Simulation summary

SiO2/Si(001) stack (structure 4), Si atom (bonded to 4 O at 1.60 to 1.62 Å; 6.1 Å into the amorphous SiO2 from the interface) in a stack
functional: HSE
remark: one small model of the interface
IAO partial charge on Si in the ground state: 1.86 e